| crystal | symmetry | method | result |
|---|---|---|---|
| hexagonal KGe$_{3}$NbO$_{9}$ | P$\bar{6}$c2 | r²SCAN | electronic dielectric constant 3.13; lowest Γ-point optical vibrational wavenumber 63 1/cm; highest phonon frequency at Γ with the non-analytical term correction 972 1/cm; mean polar phonon frequency 151 1/cm |
| ilmenite NaBiO$_{3}$ | R$\bar{3}$ | derived from G0W0 from r2SCAN (with r2SCAN's spin-orbit coupling added) | computed absolute difference between the G0W0+SOC band gap and 2.3 eV 0.76 eV |